Simulation summary

Compound & Space group & Method & Result \\
\hline
triclinic Mn6O5F7 & P1 & r2SCAN+U & magnetisation 1.43 T \\
V5Ru2Rh & I4/mmm & r2SCAN & magnetisation 0.20 T; spin polarisation at Fermi level 69 % \\
tetragonal AgAm5S8 & I-4 & r2SCAN & magnetisation 1.16 T; spin polarisation at Fermi level 100 % \\
CrP5O15 & P21/m & r2SCAN+U+rVV10 & magnetisation 0.041 T \\
monoclinic Tl3Cr2UTe6 & C2/m & r2SCAN+rVV10 & magnetisation 0.29 T; spin polarisation at Fermi level 95 % \\
Li2ScUS4 & P2/m & r2SCAN & magnetisation 0.22 T; spin polarisation at Fermi level 82 % \\
monoclinic Cs3YU2Te6 & C2/m & r2SCAN+rVV10 & magnetisation 0.14 T \\
Co2RuTa4Se12 & C2/m & r2SCAN+rVV10 & magnetisation 0.039 T; spin polarisation at Fermi level -40 % \\
monoclinic PuBrCl2 & Cc & r2SCAN+U & magnetisation 0.42 T \\
orthorhombic CrV16O41 & Pmm2 & r2SCAN+U+rVV10 & magnetisation 0.066 T \\
rhombohedral Rb4Ce3MnS8 & R-3m & r2SCAN+rVV10 & magnetisation 0.15 T; spin polarisation at Fermi level 33 % \\
trigonal KNaWF6 & P-31c & r2SCAN+U & magnetisation 0.15 T \\
monoclinic CrMn2As4 & C2/m & r2SCAN & magnetisation 0.78 T; spin polarisation at Fermi level 49 % \\
monoclinic CeIn2GaBr6 & P21/c & r2SCAN+U & magnetisation 0.033 T \\
TaMoFe4 & P-3m1 & r2SCAN & magnetisation 1.40 T; spin polarisation at Fermi level 19 % \\
La5Sb3 & P63/mcm & r2SCAN+rVV10 & magnetisation 0.075 T; spin polarisation at Fermi level -16 % \\
monoclinic Sr12P5N2 & C2/m & r2SCAN+rVV10 & magnetisation 0.055 T; spin polarisation at Fermi level 79 % \\
Cs3Ta2OCl10 & I4/mmm & r2SCAN+rVV10 & magnetisation 0.024 T \\
trigonal Cs3LiCd2F9 & P-3m1 & r2SCAN & magnetisation 0.046 T; spin polarisation at Fermi level -100 % \\
La6AuN & R-3 & r2SCAN & magnetisation 0.086 T; spin polarisation at Fermi level 2 % \\
cubic In8IrO8 & Fm-3m & r2SCAN & magnetisation 0.043 T; spin polarisation at Fermi level -99 % \\
hexagonal Sc6FeTe2 & P-62m & r2SCAN & magnetisation 0.13 T; spin polarisation at Fermi level -3 % \\
hexagonal Ni2HfSi & P63/mmc & r2SCAN & magnetisation 0.034 T; spin polarisation at Fermi level 15 % \\
cubic Rh2AuIn & Fm-3m & r2SCAN & magnetisation 0.12 T; spin polarisation at Fermi level -72 % \\
LiTlPu2Te4 & Cm & r2SCAN+rVV10 & magnetisation 0.22 T \\
orthorhombic Pd14AuAl & Amm2 & r2SCAN & magnetisation 0.17 T; spin polarisation at Fermi level -61 % \\
orthorhombic TlNiPtO4 & Imma & r2SCAN+U & magnetisation 0.19 T; spin polarisation at Fermi level -6 % \\
monoclinic Rb2HgU3S8 & Cm & r2SCAN+rVV10 & magnetisation 0.11 T; spin polarisation at Fermi level 100 % \\
K3PaU3S8 & R-3m & r2SCAN+rVV10 & magnetisation 0.27 T; spin polarisation at Fermi level 100 % \\
monoclinic RbEuTe2O8 & C2/c & r2SCAN & magnetisation 0.43 T \\
cubic Ti6IrAu & Pm-3 & r2SCAN & magnetisation 0.088 T; spin polarisation at Fermi level 1 % \\
cubic Ba4CaSn3O12 & Im-3m & r2SCAN & magnetisation 0.078 T; spin polarisation at Fermi level -99 % \\